Calculated properties

Q: What does SevenNet-l3i5 (machine-learned potential) give for Sc8Al3InSe4 in R-3m (remark: doubtful: the cell and its end members may not have kept one structure)?
A: The mixing energy relative to Sc$_{2}$InSe and Sc$_{2}$AlSe in the R-3m structure is -1.472 meV per atom.

Q: What does r²SCAN+rVV10 give for Pb substituting for In (site 2 of 2) in In3AlAs2Sb2 in Amm2 (1 in 12)?
A: The substitutional energy is 1.1 eV.

Task: estimate the HSE06 result for K$_{5}$HBr$_{4}$ in I4/mmm, no. 139.
Answer: computed VBM–CBM gap 4.2 eV

Task: estimate the SCAN+rVV10 result for a selenium-on-silver substitution in SnZnAg$_{2}$S$_{4}$ in I-42m, no. 121 (1 in 10) (remark: doubtful: the moment doesn't fit the electron count, so bands are partly filled on this k-mesh).
Answer: total spin moment m$_{s}$ of the cell 0.750 Bohr magnetons and max. atomic spin moment m$_{s}$ 0.174 Bohr magnetons

Task: estimate the HSE06 result for a neutral Mo vacancy (site 4 of 4) in TaMo4N5 in Amm2 (50-atom cell, from the pure elements) (remark: doubtful: it includes the strain energy of another functional's geometry).
Answer: defect formation enthalpy ΔH$_{f}$ -0.8 eV

Q: What does HISS+SOC give for a thin (100)-oriented layer of AuPdSrAs$_{2}$ (about 9 Å thick (on the ordered crystal's own axes), with Cu for the outermost Au)?
A: The N(E) within ~0.2 eV of E$_{F}$ is 0.283 states/eV per atom.

Task: estimate the GGA-PBEsol result for AuPO$_{4}$ in I-4, no. 82.
Answer: incompressibility 61 GPa

Task: estimate the OFR2 result for a 2D form of WMgO$_{4}$ in C2/c, no. 15 (2 layers).
Answer: electron affinity 4.0 eV

Task: estimate the GGA-PBEsol result for Ir$_{5}$Cr$_{4}$V in P4/mmm, no. 123.
Answer: second-order elastic constant C$_{33}$ 509.9 GPa, second-order elastic constant C$_{44}$ 218.5 GPa and Poisson's ratio (Hill) 0.264

Task: estimate the HSE06 result for neutral zinc on the cadmium site in ordered Mg$_{0.25}$Cd$_{0.5}$Zn$_{0.25}$Se in P-42m, no. 111 (32-atom cell).
Answer: average outward displacement of the defect's nearest neighbors -0.148 Å and maximum host-atom displacement 0.148 Å

Task: estimate the HSE06 result for the (100) face of PtNb$_{4}$ in Fmmm, no. 69 (5.2 Å film).
Answer: vacuum work function 3.9 eV

Q: What does PET-OMAD-S (machine-learned potential) give for ordered Hf$_{0.5}$Zr$_{2.5}$Ru$_{2}$ in P4/mmm, no. 123?
A: The incompressibility is 149 GPa.

Task: estimate the sX-LDA result for the (001) face of InCsBr$_{2}$ in C2/c, no. 15 (16.7 Å film).
Answer: electron affinity 2.3 eV

Q: What does HSE06 give for a neutral vacant palladium site in PdKH in Cmcm, no. 63 (36-atom cell, from the pure elements) (remark: doubtful: it includes the strain energy of another functional's geometry)?
A: The defect formation enthalpy ΔH$_{f}$ is 0.8 eV.

Q: What does LDA give for a 2D form of VMoWSe$_{6}$ in Cm, no. 8 (2 layers) (remark: doubtful)?
A: The vacuum work function is 5.7 eV.

Task: estimate the HSEsol result for the (100) face of PdCa$_{2}$H$_{4}$ in I4/mmm, no. 139 (3.5 Å film).
Answer: ionization potential 4.7 eV